DFT results

Q: What does LAK on r2SCAN geometries give for a Zn atom (bonded to 4 O; 2.47 Å from the defect) at an O vacancy (charge +2; the missing O was bonded to 1 In, 1 Ga and 1 Zn; nearest metals In at 2.3 Å, Zn at 2.5 Å, Ga at 2.7 Å, In at 3.4 Å and In at 3.5 Å) in In-Ga-Zn oxide (amorphous, 1:1:4 metal atomic ratio) (remark: such values missed their lab check; a learned potential made the glass)?
A: The ⁶⁷Zn quadrupolar coupling constant C_Q is 17.9 MHz.

Task: estimate the r2SCAN meta-GGA result for a Zn atom (bonded to 4 O; 3.51 Å from the defect) at an O vacancy (charge +2; the missing O was bonded to 1 Ga and 3 Zn; nearest metals Zn at 2.3 Å, Zn at 2.4 Å, Ga at 2.7 Å, Zn at 2.7 Å and Zn at 3.2 Å) in amorphous Ga-Zn oxide (Ga:Zn = 1:5) (remark: such values missed their lab check; a learned potential made the glass).
Answer: ⁶⁷Zn quadrupolar coupling constant C_Q 11.7 MHz and quadrupole asymmetry parameter η 0.21

Q: What does r2SCAN meta-GGA give for a Zn atom (bonded to 4 O; 2.69 Å from the defect) at an O vacancy (charge +2; the missing O was bonded to 1 In and 2 Ga; nearest metals Ga at 2.4 Å, Zn at 2.7 Å, Ga at 2.7 Å, In at 2.8 Å and Zn at 2.8 Å) in amorphous InGaZnO₄ generated with a cooling rate of 3 K/ps (remark: such values missed their lab check; a learned potential made the glass)?
A: The ⁶⁷Zn quadrupolar coupling constant C_Q is 31.7 MHz and the quadrupole asymmetry parameter η is 0.80.

Q: What does LAK on r2SCAN geometries give for a Zn atom (bonded to 4 O; 2.82 Å from the defect) at interstitial H (charge -1; as a hydroxyl; nearest metals In at 2.5 Å, In at 2.6 Å, In at 2.8 Å, Zn at 2.8 Å and Ga at 3.0 Å) in In-Ga-Zn oxide (amorphous, 1:1:2 metal atomic ratio) (remark: such values missed their lab check; a learned potential made the glass; metals trap two of the electrons, and in HSE06 such forms are almost never as stable as charge +1; includes a lasting rearrangement of the glass; the sign means little, as η is near 1)?
A: The ⁶⁷Zn quadrupolar coupling constant C_Q is 15.0 MHz.

Task: estimate the LAK on r2SCAN geometries result for a Zn atom (bonded to 4 O; 3.07 Å from the defect) at an O vacancy holding one H (charge -1; as H on metal; the missing O was bonded to 2 In, 1 Ga and 1 Zn; nearest metals In at 2.0 Å, Zn at 2.0 Å, Ga at 2.5 Å, In at 2.6 Å and Zn at 3.1 Å) in In-Ga-Zn oxide (amorphous, 1:3:6 metal atomic ratio) (remark: such values missed their lab check; a learned potential made the glass; the structure isn't a minimum in HSE06; metals trap two of the electrons, and in HSE06 such forms are almost never as stable as charge +1; includes a lasting rearrangement of the glass).
Answer: ⁶⁷Zn quadrupolar coupling constant C_Q -16.7 MHz

Task: estimate the LAK on r2SCAN geometries result for a Zn atom (bonded to 4 O at 1.92 to 2.05 Å) (the lower in coupling of 2 such) in amorphous ternary oxide containing indium and zinc in a mole ratio of 1 to 3 (defect-free quenched configuration #2) (remark: such values missed their lab check; a learned potential made the glass).
Answer: ⁶⁷Zn quadrupolar coupling constant C_Q -16.4 MHz

Q: What does r2SCAN with semicore states give for a Zn atom (bonded to 4 O at 1.93 to 2.02 Å) in In-Ga-Zn oxide (amorphous, 4:2:3 metal atomic ratio) (defect-free quenched configuration #6) (remark: such values missed their lab check; a learned potential made the glass; the sign means little, as η is near 1)?
A: The ⁶⁷Zn quadrupolar coupling constant C_Q is 14.2 MHz.

Q: What does HSE06 on r2SCAN geometries give for a Zn atom (bonded to 5 O; to 4 O without the defect; 1.92 Å from the defect) at an O vacancy (charge +2; the missing O was bonded to 2 In, 1 Ga and 1 Zn; nearest metals Zn at 1.9 Å, Ga at 2.0 Å, In at 2.4 Å, In at 2.6 Å and Ga at 3.3 Å) in amorphous In-Ga-Zn oxide (In:Ga:Zn = 2:1:2) (remark: such values missed their lab check; a learned potential made the glass)?
A: The ⁶⁷Zn quadrupolar coupling constant C_Q is -4.5 MHz.

Task: estimate the r2SCAN meta-GGA result for a Zn atom (bonded to 4 O; 3.83 Å from the defect) at an O vacancy holding one H (charge +1; as H on metal; the missing O was bonded to 3 In and 1 Zn; nearest metals Zn at 1.8 Å, In at 2.1 Å, In at 2.5 Å, In at 2.6 Å and Zn at 3.6 Å) in In-Ga-Zn oxide (amorphous, 3:1:2 metal atomic ratio) (remark: such values missed their lab check; a learned potential made the glass).
Answer: ⁶⁷Zn quadrupolar coupling constant C_Q 13.8 MHz and quadrupole asymmetry parameter η 0.43

Q: What does HSE06 on r2SCAN geometries give for a Zn atom (bonded to 4 O; 3.94 Å from the defect) at an O vacancy holding two H (charge 0; as two H on metals; the missing O was bonded to 4 In; nearest metals In at 1.9 Å, In at 2.4 Å, In at 2.6 Å, In at 3.5 Å and In at 3.6 Å) in In-Ga-Zn oxide (amorphous, 2:1:1 metal atomic ratio) (remark: such values missed their lab check; a learned potential made the glass; includes a lasting rearrangement of the glass)?
A: The ⁶⁷Zn quadrupolar coupling constant C_Q is 19.5 MHz.

Q: What does HSE06 on r2SCAN geometries give for a Zn atom (bonded to 5 O; 3.01 Å from the defect) at an O vacancy (charge +2; the missing O was bonded to 4 In; nearest metals In at 2.1 Å, In at 2.2 Å, In at 2.4 Å, In at 2.8 Å and Zn at 3.0 Å) in amorphous ternary oxide containing indium and zinc in a mole ratio of 1 to 2 (remark: such values missed their lab check; a learned potential made the glass; includes a lasting rearrangement of the glass; the sign means little, as η is near 1)?
A: The ⁶⁷Zn quadrupolar coupling constant C_Q is -23.9 MHz.

Task: estimate the r2SCAN meta-GGA result for a Zn atom (bonded to 4 O; to 5 O without the defect; 3.43 Å from the defect) at interstitial H (charge -1; as a hydroxyl; nearest metals In at 2.2 Å, Zn at 2.4 Å, Zn at 2.5 Å, In at 2.5 Å and In at 2.9 Å) in In-Ga-Zn oxide (amorphous, 5:1:6 metal atomic ratio) (remark: such values missed their lab check; a learned potential made the glass; metals trap two of the electrons, and in HSE06 such forms are almost never as stable as charge +1; includes a lasting rearrangement of the glass).
Answer: ⁶⁷Zn quadrupolar coupling constant C_Q -16.7 MHz and quadrupole asymmetry parameter η 0.58

Task: estimate the HSE06 on r2SCAN geometries result for a Zn atom (bonded to 4 O at 1.89 to 2.05 Å) in amorphous In-Zn oxide (In:Zn = 1:5) (defect-free, quenched sample 2) (remark: such values missed their lab check; a learned potential made the glass).
Answer: ⁶⁷Zn quadrupolar coupling constant C_Q -29.1 MHz